a perfect crystal of bcc Mo (pulled normal to (111) at 0 K with the lateral lattice held and no shear, in its smallest cell, which allows no slip) was studied in r²SCAN (remark: not checked against measurements), where its ideal tensile strength (the highest normal stress) equals 45.2 GPa.
Within transition-state theory on rev-vdW-DF2//r2SCAN+rVV10, the reaction [C2H3O2]* + HfCp2Me2 → Me* + [C2H3O2]Hf(C5H5)2Me* (HfCp2Me2 = bis(cyclopentadienyl)dimethylhafnium) at a full inhibitor layer of acetic acid (bound by AcOH + OH* → C2H3O2* + H2O; 6.7 per nm²), less one molecule per cell, on amorphous HfO2 film surface with an areal OH density of 6.7/nm² (lateral cell area 1.19 nm², under 10 Pa of gas) (remark: not checked against measurements; an unconfirmed saddle; one patch of a glass that a learned potential made; the product can fall back, so it assumes a further step that takes 1 s; with estimated vibrations) is found to have a log10 of the net rate per site in s⁻¹, ignoring competing reactions (150 °C) of -24.6, a log10 of the net rate per site in s⁻¹, ignoring competing reactions (250 °C) of -22.9 and a log10 of the net rate per site in s⁻¹, ignoring competing reactions (350 °C) of -21.7.
an adsorbed Ir monomer on Co(0001) stretched biaxially by 3% was studied in RPBE (remark: not checked against measurements), where its hopping diffusion barrier in the easiest direction equals 0.153 eV.
Within rev-vdW-DF2, Ru(CH3NC(CH3)NCH2)(Me-amd)(CO)2 adsorbed on Ru(0001) (Me-amd: N,N'-dimethylacetamidinate) (remark: some starts fell apart, so it may be short-lived) is found to have a shortest bond from adsorbate Ru to surface Ru of 2.77 Å, a shortest bond from adsorbate C to surface Ru of 2.01 Å, a shortest bond from adsorbate N to surface Ru of 2.12 Å, a longest C-N bond length within the adsorbate of 1.48 Å, a longest Ru-C bond length within the adsorbate of 2.17 Å and a longest C-C bond length within the adsorbate of 1.51 Å.
the gas-phase ion-pair formation e⁻ + HNsBu2 → NsBu2⁺ (rearranged) + H⁻ + e⁻ (parent molecule: di-sec-butylamine) was studied in B2GP-PLYP-D3(BJ)//ωB97X-D3(BJ) (remark: not checked against measurements), where its thermochemical threshold energy at 0 K equals 7.81 eV.
A Zn atom (bonded to 4 O; 3.94 Å from the defect) at an O vacancy (charge 0; the missing O was bonded to 2 In and 1 Zn; nearest metals In at 1.7 Å, Zn at 2.0 Å, In at 2.2 Å, In at 3.1 Å and Zn at 3.8 Å) in indium zinc oxide (amorphous, 1 In per 1 Zn) was studied in r²SCAN (remark: not checked against measurements; a learned potential made the glass; with the core hole its sign may differ), where its initial-state Zn 1s binding-energy shift (relative to its element's mean in the defect-free film) equals 0.24 eV and its initial-state Zn 1s binding-energy shift (relative to the same atom without the defect) equals -0.14 eV.
Within transition-state theory on optB88-vdW//r2SCAN+rVV10, SiH3(NSi2H6) adsorbed on a full inhibitor layer of (dimethylamino)trimethylsilane (bound by SiMe3(NMe2) → SiC5H14N* + ½ H2; 2.0 per nm²) on bare W(110) (1.48 nm² cell, gas at 10 Pa) (remark: not checked against measurements; the inhibitors move aside, over an unknown barrier; with estimated vibrations) is found to have a log10 of the equilibrium fractional coverage by the intact molecule, ignoring reactions (250 °C) of 0.0.
amorphous indium zinc oxide (In:Zn = 2:1) with self-trapped holes forming a peroxide defect of charge +2 (mean across valence-band-edge sites) was studied in HSE06 (relaxed in HSE06) (remark: a learned potential made the glass; not checked against measurements, and a related check on crystals missed), where its effective correlation energy U equals -0.94 eV.
Within r2SCAN+rVV10//rev-vdW-DF2, the dissociation of Al(N(CH3)2)3I* into Al(N(CH3)2)3* and I* on Al-terminated γ-TiAl(110) (remark: the same calculation in rev-vdW-DF2 missed its lab check; the slab's lower magnetic state isn't used) is found to have an activation barrier from the adsorbed reactant of 0.89 eV.
SiH3Cl(a) → SiH2Cl(a) + H(a) on the Si-terminated (112) face of the tetragonal polymorph of WSi2 was studied in RPBE//rev-vdW-DF2 (remark: not checked against measurements), where its reaction energy (each species adsorbed separately) equals -1.19 eV.
A Ga atom (with a share of the trapped electrons; neighbours O at 1.85, 1.88 and 1.90 Å; nearest metal In at 2.62 Å; 1.63 Å from the defect) at an O vacancy (charge 0; the missing O was bonded to 1 In, 1 Ga and 1 Zn; nearest metals In at 1.6 Å, Ga at 1.6 Å, Zn at 2.7 Å, Zn at 3.1 Å and Ga at 3.4 Å) in InGaZnO4 with an amorphous structure was studied in LAK on r2SCAN geometries (remark: such values missed their lab check; a learned potential made the glass; the sign means little, as η is near 1), where its quadrupole coupling C_Q of ⁷¹Ga equals 13.7 MHz and its field-gradient asymmetry η equals 0.93.
The reaction N-H* + Ru(cymene)(chd) → N-Ru(chd)(cymene·H)* (Ru(cymene)(chd) = (1,3-cyclohexadiene)(p-cymene)ruthenium) on AlN(0001) with 3/4 ML NH2 and 1/4 ML NH3 on the top-layer Al atoms (lateral cell area 1.00 nm², under 10 Pa of gas) was studied in transition-state theory on rev-vdW-DF2//r2SCAN+rVV10 (remark: this method missed its lab check on sticking probabilities; a lower path may exist; crowded by its periodic images; the polar slab has an unscreened field; with estimated vibrations), where its log10 of the rate constant of the reaction from the adsorbed state in s⁻¹ (250 °C) equals -12.0.
Within HSE06 ΔSCF on r2SCAN+rVV10 geometries, a C atom (bonded to 3 H and N; one of 2 alike) of intact adsorbed HNMe2 on pristine p(2×2)-reconstructed Si(100) with buckled dimers (surface concentration Γ = 0.85 nm⁻²) (remark: not checked against measurements) is found to have a core-level C 1s binding-energy shift (relative to C bonded to 3 H and N in gaseous HNMe2) of 0.09 eV.
CH3N(CH2)CH3* → CH3N(CH)CH3* + H* on Rh(111) was studied in RPBE//rev-vdW-DF2, where its activation barrier from the adsorbed reactant equals 0.52 eV.
interstitial H in a stack of amorphous Al2O3 between Mo(110) electrodes with 6.2 more O per nm² (3.3 Å inside the electrode from interface 1, 8.9×10¹³ per cm²) was studied in r²SCAN (remark: one site in one model), where its length of the H atom's shortest bond, to Mo equals 1.86 Å and its Bader charge of the H atom equals -0.55 e.
I atom elimination from RhOI upon gas-phase electron capture to leave the RhO⁻ anion was studied in r2SCAN-D4//ωB97X-D3(BJ) (remark: not checked against measurements), where its thermochemical threshold energy at 0 K equals 0.99 eV.
Within r2SCAN+rVV10, bilayer H-MoTe2 at 0° twist with one layer sliding from the AbA BcB to the AbA CaC configuration (under -4% biaxial strain, stacking listed bottom to top, anions in uppercase) (remark: not checked against measurements) is found to have a lattice constant (fixed at the lone layer's with this strain) of 3.395 Å, a change in the electrostatic potential step (vacuum above minus below) of 63.2 mV, a switchable 2D polarization (half the magnitude of the change in the vertical dipole per area) of 0.280 pC/m, an interlayer binding energy of 22.08 meV/Å², a sliding barrier of 14.79 meV per unit cell and a sliding barrier per area of 1.482 meV/Å².
Within rev-vdW-DF2//r2SCAN+rVV10, HfCl4 adsorbed on a full inhibitor layer of methanesulfonic acid (bound by MeSO3H + NH2* → CH3SO3* + NH3; 3.4 per nm²) on amorphous Si3N4 with 4.3 NH2 and 4.3 NH per nm² (1.16 nm² cell) (remark: not checked against measurements; one patch of a glass that a learned potential made; the slab has a lower form) is found to have a molecular adsorption energy (negative if bound) of -1.10 eV.
Within ωB97M-V/SMD//B3LYP-D4, the second intermediate in the aqueous cleavage of the Si-N bond of SiH(NH2)2-NHSiH3 (a cluster model of hydrogen-rich nitride or polysilazane) by HF (3 further explicit waters, etchant at 1 mol/L, associative path; at this point: adduct) is found to have a Si-N Wiberg bond order (bond to the leaving group) of 0.82, an intrinsic atomic orbital charge on the central Si of 1.57 e, an intrinsic atomic orbital charge on the leaving N of -1.17 e and a Si-F Wiberg bond order (new bond) of 0.48.
the aqueous oxidation of the Si-Si bond of Si(SiH3)3-SiH3 (a cluster model of silicon) by H2O2 (3 further explicit waters, etchant at 1 mol/L, multistep oxidation) was studied in ωB97M-V/C-PCM//B3LYP-D4 (remark: this method missed its lab check; in ωB97M-V/SMD it lies below a neighboring minimum, so is no barrier from that side), where its Gibbs energy of the first transition state relative to the separated reactants (Si-O forms and 2 H transfers, 25 °C) equals 111.5 kJ/mol.
Within r²SCAN, GaAs (F-43m) with Zn on 1.56% of the Ga sites (3.4×10²⁰ cm⁻³) (periodic array of neutral dopants, at the undoped r2SCAN lattice, no spin-orbit coupling) (remark: not checked against measurements) is found to have a Fermi level below the valence band edge (undoped host with as many holes in jellium) of 0.143 eV.
Within rev-vdW-DF2, a single Ti adatom on 4H-SiC(0001), with one H on each top Si atom (adsorbate–surface reactions permitted) (remark: the same calculation in r2SCAN+rVV10 missed its lab check; it reacts with the surface, and a lower structure may well be missing) is found to have a binding energy against the free atom (positive if bound) of 1.83 eV.
Within r²SCAN, V_O in amorphous In-Ga-Zn-O (In:Ga:Zn = 1:4:1 at. ratio) (mean over O[1In+2Ga] environments) (remark: a learned potential made the glass; not checked against measurements) is found to have an energy relative to the average O site (charge +2) of -0.05 eV.
N incorporated on the O sublattice neighboring Si incorporated on the Hf sublattice in ordered Hf0.5Zr0.5O2 (Pc) (polar orthorhombic phase, Hf and Zr in alternate (001) planes, charge -1, on the O site with 2 Hf at 2.12 to 2.24 Å and 2 Zr at 2.15 to 2.26 Å, atom: Si with 3 O at 1.64 to 1.74 Å, 1 N at 1.67 Å and 2 Zr at 2.93 to 2.94 Å, part of the defect) was studied in r²SCAN, where its Bader charge of Si (ground state) equals 3.12 e.